{"formula": "Hf2S3Te", "case": "isolated sheet", "xc": "HISS", "electron affinity [eV]": 4.82}
{"formula": "LaAuAgGe2", "sg": "I-4m2", "case": "Ni substituting for Au, 11.1% Ni", "xc": "PBEsol", "density of states within about 0.4 eV of the Fermi level [states/eV per atom]": 0.300}
{"formula": "HfTiNi2Si2(100) slab", "sg": "Pmn2_1", "case": "3.7 Å film", "xc": "PBEsol", "work function [eV]": 4.41}
{"formula": "BaCu2HfSe4(100) slab", "sg": "I222", "case": "12.6 Å film", "xc": "HSE06", "computed smallest direct gap [eV]": 2.254}
{"formula": "Au4Al3(110) slab", "sg": "I4/mmm", "case": "9.8 Å film", "xc": "r2SCAN", "surface energy [J/m²]": 0.68}
{"formula": "MoRh3Zn2(101) slab", "sg": "P4/mmm", "case": "10.9 Å film", "xc": "LDA (VWN)", "remark": "doubtful: it includes the strain energy of another functional's geometry", "surface energy [J/m²]": 2.59}
{"formula": "Ba3Sc2O7", "sg": "I4/mmm", "case": "neutral Li interstitial, 60-atom cell, from the pure elements", "xc": "HSE06", "remark": "doubtful: it includes the strain energy of another functional's geometry", "formation energy [eV]": -3.04}
{"formula": "Ga6Al2N7P", "sg": "P3m1", "xc": "PBEsol", "density of states within about 0.4 eV of the Fermi level [states/eV per atom]": 0.055}
{"formula": "RuOsTe4", "sg": "P2/m", "case": "point defect Te_Os^{0}, 24-atom cell", "xc": "HSE06", "remark": "doubtful: the moment doesn't fit the electron count, so bands are partly filled on this k-mesh", "computed gap between filled and empty levels [eV]": 0.000, "net spin moment of the cell [μB]": 0.751, "largest spin moment on one atom [μB]": 0.105}
{"formula": "PtBiSe", "sg": "P2_13", "xc": "PBEsol", "volume [Å³ per atom]": 22.3}
{"formula": "MgCdPbHgSe4", "sg": "I-4", "xc": "LDA", "hole mass (harmonic mean over directions) [m_e]": 1.018}
{"formula": "Ba2HfOS3(010) slab", "sg": "Immm", "case": "12.4 Å film", "xc": "MACE-MPA-0 (machine-learned potential)", "surface energy [J/m²]": 0.57}
{"formula": "Ca2Mg3Ir(10-10) slab", "sg": "P6_3/mmc", "case": "10.2 Å film", "xc": "vdW-DF-cx", "remark": "doubtful: it includes the strain energy of another functional's geometry", "surface energy [J/m²]": 0.98}
{"formula": "Fe13Ge3", "sg": "Pm-3m", "case": "point defect As_Ge, 1 in 6", "xc": "PBEsol+DMFT", "largest lasting moment of a d shell in the paramagnet [μB]": 2.425, "largest instantaneous moment of a d shell [μB]": 2.652}
{"formula": "Au13Cu3", "sg": "Amm2", "case": "neutral Au vacancy (site 6 of 7), 32-atom cell, Cu-rich", "xc": "vdW-DF3-opt2", "remark": "doubtful: it includes the strain energy of another functional's geometry", "formation energy [eV]": 0.74}
{"formula": "ZrTi2Sn2Se10", "sg": "C2/m", "case": "isolated sheet, 2 layers", "xc": "r²SCAN+D3(BJ)", "ionization energy [eV]": 5.88}